Calculated properties

Calculations on Y4SiTeSe2 in P2/m with r2SCAN+rVV10 yield a bulk modulus of 74 GPa.